Computed values

compound & symmetry & system & functional & net spin on the atom (in its Voronoi cell) [electrons] \\
\hline
diamond cubic Si & Fd-3m & Pt on Si's site next to interstitial H, charge 0, spin 1/2, about Cs symmetry, nucleus: Si with 3 Si at 2.35 to 2.37 Å and 1 Pt at 2.38 Å, 2.38 Å from the atom with the most spin & DD-PBE0 on HSE06 geometries & 0.018 \\